When a nitrogen dopant on an oxygen site (site 7 of 7) in MnCaP2O7 [P-1] (substituted fraction x = 1/28) is calculated with HISS, the computed gap between filled and empty levels is 3.270 eV, the net spin moment of the cell is 19 μB and the largest spin moment on one atom is 4.497 μB.

When a gallium dopant on a tin site (next to 2 S and 4 Se) in SnHfSSe3 [P2/m] (substituted fraction x = 1/4) is calculated with HSE06+D3(BJ), the computed gap between filled and empty levels is 0.000 eV.

When a neutral antimony-site vacancy (site 2 of 2) in Al5Sb3Te3 [Pmm2] (calculated in a cell of 44 atoms) is calculated with PBEsol, the computed gap between filled and empty levels is 0.063 eV.

When a neutral aluminum-site vacancy in NbAlSrO5 [C2/c] (calculated in a cell of 32 atoms) is calculated with HISS, the computed gap between filled and empty levels is 1.196 eV, the net spin moment of the cell is 1 μB and the largest spin moment on one atom is 0.809 μB.

When a cerium dopant on a lutetium site in M'-TaLuO4 [P2/c] (substituted fraction x = 1/4) is calculated with HISS, the computed gap between filled and empty levels is 3.837 eV, the net spin moment of the cell is 1 μB and the largest spin moment on one atom is 0.931 μB.

We ran DD-RSH-CAM on B substituting for Si (6-fold site) in BaSi4O9 [P-6c2] (1 in 8) and found that its computed gap between filled and empty levels is 5.449 eV, its net spin moment of the cell is 1 μB and its largest spin moment on one atom is 0.725 μB.

When Ag substituting for Zr in SrZrO3 [Pnma] (1 in 8) is calculated with BEEF-vdW, the computed gap between filled and empty levels is 0.000 eV.

We ran r2SCAN on a germanium dopant on an antimony site (site 2 of 4) in AlIn4AsSb4 [Imm2] (substituted fraction x = 1/12) and found that its computed gap between filled and empty levels is 0.000 eV.

When a neutral silicon-site vacancy (next to 5 Fe and 3 Mn) in FeMnSi [P3m1] (calculated in a cell of 36 atoms) is calculated with SCAN (remark: not the ground state; doubtful: the moment doesn't fit the electron count, so bands are partly filled on this k-mesh), the computed gap between filled and empty levels is 0.000 eV.

We ran r2SCAN+rVV10 on a gallium dopant on a germanium site (site 6 of 8) in SnGe8Si3 [P1] (substituted fraction x = 1/16) and found that its computed gap between filled and empty levels is 0.000 eV.

We ran HSE06 on a sheet of Hf3Se2 and found that its computed gap between filled and empty levels is 0.000 eV.

We ran optPBE-vdW on an iodine dopant on a tellurium site in TlKTe2 [I4/mcm] (substituted fraction x = 1/16) and found that its computed gap between filled and empty levels is 0.000 eV.